Within optB88-vdW, Cs1 F6 Rb1 Sn1 in P3m1 is found to have a calculated smallest direct gap of 5.557 eV.

Within PBE, La11CrNi3Ge6 in Cm is found to have a lattice constant a of 18.63 Å, a lattice constant b of 4.403 Å, a lattice constant c of 14.21 Å and a β of the conventional cell of 106.0 °.

Within PBEsol, Ca1 O6 Ru2 Sr1 in I-42m (remark: doubtful: it includes the strain energy of another functional's geometry) is found to have a formation energy of -2.0 eV per atom.

Within r2SCAN, ordered Zr0.75Hf0.25O2 in Pmm2 (+3% uniaxial deformation along [001]) is found to have an electron effective mass of 0.94 electron masses.